Formula	Case	Functional	Remark	Result
reaction Cu(PH<sub>3</sub>)(g) → Cu(g) + PH<sub>3</sub>(g)	-	r2SCAN-D4//ωB97X-D3(BJ)	not checked against measurements	D_0 0.76 eV
4H-SiC	C vacancy adjacent to a B atom occupying a C lattice site, energetically preferred configuration in each charge state	r2SCAN	not checked against measurements	transition level ε(0/+) measured from the VBM 1.54 eV; shift per unit pressure of the (+1/0) defect level measured from the valence band edge, E<sub>T</sub> − E<sub>V</sub> -5 meV/GPa; pressure coefficient of the energy separation from the (+1/0) level up to the CBM 8 meV/GPa
cyclic CH(CH<sub>2</sub>CH<sub>3</sub>)CH<sub>2</sub>CH<sub>2</sub>CH<sub>2</sub>CH<sub>2</sub> adsorbed on the Ni(111) surface	-	optB88-vdW//rev-vdW-DF2	the same calculation in rev-vdW-DF2 missed its lab check on binding energies	free energy of adsorption with harmonic vibrational contributions at 200 °C and 10 Pa 0.32 eV; free energy of adsorption with harmonic vibrational contributions at 300 °C and 10 Pa 0.58 eV; free energy of adsorption with harmonic vibrational contributions at 400 °C and 10 Pa 0.83 eV
CH3CHO adsorbed on Ni/Si-terminated NiSi(111)	-	RPBE//rev-vdW-DF2	the same calculation in rev-vdW-DF2 missed its lab check	adsorption energy ΔE<sub>ads</sub> (exothermic negative) -1.24 eV; formation energy taking CH<sub>4</sub>(g), H<sub>2</sub>O(g) and H<sub>2</sub>(g) as reference states 1.46 eV